Q: What does r2SCAN+rVV10 give for the reaction Ti-O + H2 → Ti-H + H-O of one molecule with one Ti-O bond in SrTiO<sub>3</sub> in non-crystalline form (at one 1.8 Å bond picked as typical, with the attacked Ti bonded to 4 O, and the leaving O to 1 Ti and 4 Sr at angles of 83°, 86°, 106° and 120° to the bond, before the molecule comes) (remark: a learned potential made the glass)?
A: The Bader atomic charge Q of the attacked titanium centre is 2.15 e and the QTAIM charge of the leaving O atom is -1.31 e.